With HSE12, we obtain for Mn2BiTe (No. 187) a largest atomic spin magnetic moment of 4.307 μB. Calculations on WMn2Si (No. 225) with PET-OMat-S (machine-learned potential) yield an incompressibility of 272 GPa. Calculations on Mn2PdAu3 (No. 65) with N12 yield an electronic density of states near the Fermi level (within about 0.4 eV) of 0.612 states/eV per atom and a largest atomic spin magnetic moment of 3.834 μB. Calculations on Rh8Pt(100) surface (No. 139) (8.1 Å thin film) with r2SCAN+SOC yield a work function φ of 4.38 eV. Calculations on the (11-20) surface of TaVCrC2 (R3m) (7.4 Å film) with r²SCAN (remark: doubtful) yield a surface energy per unit area of 2.98 J/m2. Calculations on a freestanding sheet of PbMn2Br6 with r²SCAN yield a largest atomic spin magnetic moment of 4.623 μB. With PBEsol+SOC, we obtain for Mn2IrAl(110) surface (No. 216) (4.1 Å thin film) an electronic density of states near the Fermi level (within about 0.2 eV) of 0.653 states/eV per atom, a largest atomic spin magnetic moment of 3.854 μB and a magnitude of the largest atomic orbital magnetic moment of 0.031 μB. Calculations on SrCaNH (No. 74) with MS2 yield an atomic volume of 17.8 A^3/atom. With vdW-DF3-opt2, we obtain for Au substituting for Ni in HfPt2Ni (P4/mmm) (25% Au) an electronic density of states near the Fermi level (within about 0.4 eV) of 0.510 states/eV per atom. With r²SCAN, we obtain for germanium substituting for aluminum (Ge_{Al}) in TiMo5Al2 (No. 115) (1 out of 8) a length of lattice vector a of 4.973 Å, a c of 4.923 Å, an average nearest-neighbor distance at the 12-coordinate dopant site of 2.769 Å and a relative change in volume per atom of -0.201 %. Calculations on Sc8C4S2TeSe (No. 44) with r²SCAN yield a formation energy from the elements of -1.41 eV per atom. With r2SCAN+SOC, we obtain for bismuth substituting for germanium (Bi_{Ge}) in ordered Ge0.125Si0.875 (No. 115) (1 out of 4) an energy of substitution of 1.87 eV. Calculations on Mg2SiO4 (Cmc21) with HSE06 yield a length of lattice vector a of 2.759 Å, a unit-cell parameter b of 9.375 Å and a c of 9.354 Å. Calculations on CdGa4Sb4S (Cm) with HSE06 yield an atomic volume of 28.3 A^3/atom. With MACE-MPA-0 (machine-learned potential), we obtain for Sn2GeSi3C2 (No. 25) (remark: doubtful: it relaxed to a cell whose proportions differ from the given one's by over 8%) an atomic volume of 18.1 A^3/atom. With HISS, we obtain for a neutral oxygen vacancy (V_{O}) (2-fold site) in potassium uranate (K2UO4) (No. 139) (35 atoms per supercell) a computed maximum gap around the Fermi energy of 1.678 eV, a computed occupied-unoccupied gap of 1.225 eV, a total magnetization of the cell of 2 μB and a largest atomic spin magnetic moment of 1.145 μB. With PBEsol, we obtain for a (100) film of Ta3Mo (about 9 Å thick ({110} on the underlying cubic axes), with V for the outermost Mo) an electronic density of states near the Fermi level (within about 0.2 eV) of 1.235 states/eV per atom. With r2SCAN+D3(BJ), we obtain for a neutral arsenic antisite on the palladium site (As_{Pd}) (12-fold site) in Pd7InSb2As2 (No. 12) (48 atoms per supercell) an electronic density of states near the Fermi level (within about 0.4 eV) of 0.335 states/eV per atom. Calculations on ZrTi3O8 (Cm) with optB88-vdW (remark: doubtful: it includes the strain energy of another functional's geometry) yield a ΔE_mix vs. C2/m TiO2 and C2/m ZrO2 of 15.48 meV atom⁻¹. With optB88-vdW, we obtain for antimony substituting for silicon (Sb_{Si}) (site 1 of 2) in MoSi7C8 (No. 119) (1 out of 14) (remark: doubtful: it includes the strain energy of another functional's geometry) an energy of substitution of 3.86 eV. Calculations on PbGe3Se3Te (No. 8) with HSE06 (remark: doubtful: the cells may differ in a second way, such as a distortion that only some of them made, so their differences needn't come from the stated change) yield a computed VBM–CBM gap of 0.51 eV. Calculations on a neutral gallium antisite on the magnesium site (Ga_{Mg}) in MgGa5 (No. 155) (24 atoms per supercell) with PBEsol yield an electronic density of states near the Fermi level (within about 0.4 eV) of 0.370 states/eV per atom. With PBEsol, we obtain for the (100) surface of In2Al3N5 (C2) (3.6 Å film) an EA of 4.33 eV. With HSE06, we obtain for cesium substituting for barium (Cs_{Ba}) in Ba2LaPd4Sn3 (No. 21) (1 out of 6) an energy of substitution of 2.03 eV. With PBEsol, we obtain for ZrPtNiPd3 (R3m) an atomic volume of 15.0 A^3/atom. Calculations on a (001)-oriented film of CaPd2Sn (roughly 11 angstroms thick, using the ordered phase's crystallographic axes, outermost calcium atoms replaced by strontium) with HSE12 yield a computed VBM–CBM gap of 0.00 eV. With r²SCAN, we obtain for a (110)-oriented film of Ba5Mg4Ga (approx. thickness: 9 Å, orientation: {110} (parent cubic basis), substitution: Al for outermost Ga) a work function φ of 2.57 eV. Calculations on Ru5Rh4Pt (No. 6) with HSE03 yield an electronic density of states near the Fermi level (within about 0.4 eV) of 0.974 states/eV per atom. Calculations on a neutral aluminum vacancy (V_{Al}) in YAu2GaAl (No. 129) (pure-element reservoirs, 30-atom supercell) with PBEsol yield a formation energy of 2.16 eV. With r²SCAN, we obtain for a neutral Rb vacancy in Rb2PdAgF6 (I4/mmm) (30-atom cell, from the pure elements) (remark: doubtful: it includes the strain energy of another functional's geometry) a formation energy of 4.13 eV. Calculations on Pb substituting for Na in Rb2Na2ThO4 (C2/m) (1 in 6) with mBEEF yield a total magnetization of the cell of 1 μB and a largest atomic spin magnetic moment of 0.026 μB. With OFR2, we obtain for MgNi3F8 (R-3m) a largest atomic spin magnetic moment of 1.696 μB.